First-principles data

Within LDA, Na2ThBr3Cl3 (P31m) (remark: doubtful) is found to have a conduction-band effective mass of 5.23 m_0.

Within PBEsol, CaScPt2 (Amm2) is found to have an electronic density of states near the Fermi level (within about 0.4 eV) of 0.516 states/eV per atom and a frequency of the highest optical mode at Γ in the computed cell of 237.8 cm-1.

Within PBEsol, MgZn2Se3 (P63mc) is found to have a ΘD (elastic) of 252.0 K.

HgPb2I4 (C2/m) was studied in PBEsol, where its harmonic mean of the directional hole effective masses equals 0.644 m_0, its Hill shear modulus equals 3.26 GPa, its polycrystalline Young's modulus (Hill) equals 8.18 GPa, its isotropic Poisson ratio (VRH) equals 0.254 and its isotropic aggregate VP equals 1.320 km s⁻¹.

Within PBEsol, AgCuZnPbSe4 (I-4) (remark: without LO-TO splitting) is found to have a highest optical phonon frequency at Γ of 208 cm-1.

Within r²SCAN0, Ba6Se3TeS2 (C2/m) is found to have a calculated band gap of 3.56 eV.

Within PET-OMat-S (machine-learned potential), LaCuAlSi2 (I4mm) is found to have a bulk modulus of 87 GPa.

Na2WOCl5 (I4mm) was studied in MACE-MPA-0 (machine-learned potential) (remark: without LO-TO splitting), where its highest optical phonon frequency at Γ equals 868 cm-1.

Within rVV10, Mo2TiTe6 (R-3) is found to have a calculated band gap of 0.00 eV.

TiSiSb (P4/nmm) was studied in LDA, where its V/N equals 17.4 Å³ per atom.

PtAu5 (C2/m) was studied in PET-MAD-S 1.6 (machine-learned potential) (remark: without LO-TO splitting), where its highest optical phonon frequency at Γ equals 148 cm-1.

Within PBEsol, LaCoZn (P-6m2) is found to have a V/N of 19.8 Å³ per atom.

Within PBEsol, Sr6In2GaSi3 (C2) is found to have a bulk modulus of 38 GPa.

Within PBEsol+SOC, SnSi3CGe3 (P3m1) is found to have an electronic density of states near the Fermi level (within about 0.2 eV) of 0.061 states/eV per atom.

Within PBEsol, LaMo5 (P4/mmm) is found to have a bulk modulus of 156 GPa.

RbLiMgO2 (C2/m) was studied in TASK, where its conduction-band effective mass equals 0.48 m_0.